Computed values

gaseous Co(CO)(NO)(PF3), name: carbonyl(nitrosyl)(trifluorophosphine)cobalt by binary-encounter-Bethe (BEB) theory on Hartree-Fock orbitals with an ωB97M-V threshold (remark: not checked against measurements; its ionization threshold is unsure; Hartree-Fock's electronic state may differ from DFT's; spin-contaminated) -> peak total electron-impact ionization cross section 12.6 Å², electron energy at the peak of the ionization cross section 114 eV
gaseous InCl2(Me-amd), name: dichloro(N,N'-dimethylacetamidinato)indium by binary-encounter-Bethe (BEB) theory on Hartree-Fock orbitals with an ωB97M-V threshold (remark: not checked against measurements) -> peak total electron-impact ionization cross section 22.9 Å², electron energy at the peak of the ionization cross section 78 eV
gaseous Ir(OMe), name: methoxoiridium by binary-encounter-Bethe (BEB) theory on Hartree-Fock orbitals with an ωB97M-V threshold (remark: not checked against measurements; its ionization threshold is unsure; Hartree-Fock's electronic state may differ from DFT's) -> peak total electron-impact ionization cross section 10.9 Å², electron energy at the peak of the ionization cross section 76 eV
gaseous Ir(MeCp), name: (methylcyclopentadienyl)iridium by binary-encounter-Bethe (BEB) theory on Hartree-Fock orbitals with an ωB97M-V threshold (remark: not checked against measurements; Hartree-Fock's electronic state may differ from DFT's) -> peak total electron-impact ionization cross section 20.1 Å², electron energy at the peak of the ionization cross section 72 eV
gaseous SiO, name: silicon monoxide by binary-encounter-Bethe (BEB) theory on Hartree-Fock orbitals with an ωB97M-V threshold -> peak total electron-impact ionization cross section 4.46 Å²
gaseous AlCl2(OSiH3), name: dichloro(siloxo)aluminium by binary-encounter-Bethe (BEB) theory on Hartree-Fock orbitals with an ωB97M-V threshold (remark: not checked against measurements) -> peak total electron-impact ionization cross section 13.4 Å², electron energy at the peak of the ionization cross section 72 eV
gaseous Ni(CO)(PH3), name: carbonyl(phosphine)nickel by binary-encounter-Bethe (BEB) theory on Hartree-Fock orbitals with an ωB97M-V threshold (remark: not checked against measurements; its ionization threshold is unsure; Hartree-Fock's electronic state may differ from DFT's) -> peak total electron-impact ionization cross section 10.8 Å², electron energy at the peak of the ionization cross section 90 eV
gaseous Mo(MeCp)(CO)2, name: dicarbonyl(methylcyclopentadienyl)molybdenum by binary-encounter-Bethe (BEB) theory on Hartree-Fock orbitals with an ωB97M-V threshold (remark: not checked against measurements; its ionization threshold is unsure; Hartree-Fock's electronic state may differ from DFT's) -> peak total electron-impact ionization cross section 23.6 Å², electron energy at the peak of the ionization cross section 78 eV
gaseous SnMe3Br, name: bromotrimethyltin by binary-encounter-Bethe (BEB) theory on Hartree-Fock orbitals with an ωB97M-V threshold (remark: not checked against measurements) -> peak total electron-impact ionization cross section 16.9 Å², electron energy at the peak of the ionization cross section 66 eV
gaseous AlMe(OAc), name: (acetato)(methyl)aluminium by binary-encounter-Bethe (BEB) theory on Hartree-Fock orbitals with an ωB97M-V threshold (remark: not checked against measurements) -> peak total electron-impact ionization cross section 12.5 Å², electron energy at the peak of the ionization cross section 77 eV
gaseous GeH2(NMe2), name: (dimethylamido)dihydridogermanium by binary-encounter-Bethe (BEB) theory on Hartree-Fock orbitals with an ωB97M-V threshold (remark: not checked against measurements) -> peak total electron-impact ionization cross section 12.0 Å², electron energy at the peak of the ionization cross section 69 eV
gaseous [AlMe2(OiPr)]2, name: isopropoxodimethylaluminium dimer by binary-encounter-Bethe (BEB) theory on Hartree-Fock orbitals with an ωB97M-V threshold (remark: not checked against measurements) -> peak total electron-impact ionization cross section 35.0 Å², electron energy at the peak of the ionization cross section 76 eV
gaseous Ir(N2), name: (dinitrogen)iridium by binary-encounter-Bethe (BEB) theory on Hartree-Fock orbitals with an ωB97M-V threshold (remark: not checked against measurements; Hartree-Fock's electronic state may differ from DFT's) -> peak total electron-impact ionization cross section 9.03 Å², electron energy at the peak of the ionization cross section 75 eV
gaseous Rh(Me-amd)(CO)2, name: dicarbonyl(N,N'-dimethylacetamidinato)rhodium by binary-encounter-Bethe (BEB) theory on Hartree-Fock orbitals with an ωB97M-V threshold (remark: not checked against measurements; Hartree-Fock's electronic state may differ from DFT's) -> peak total electron-impact ionization cross section 24.0 Å², electron energy at the peak of the ionization cross section 84 eV
gaseous AlCl(NHMe), name: chloro(methylamido)aluminium by binary-encounter-Bethe (BEB) theory on Hartree-Fock orbitals with an ωB97M-V threshold (remark: not checked against measurements) -> peak total electron-impact ionization cross section 11.3 Å², electron energy at the peak of the ionization cross section 68 eV
gaseous BCl2(NSi2H6), name: dichloro(disilylamino)borane by binary-encounter-Bethe (BEB) theory on Hartree-Fock orbitals with an ωB97M-V threshold (remark: not checked against measurements) -> peak total electron-impact ionization cross section 16.9 Å², electron energy at the peak of the ionization cross section 70 eV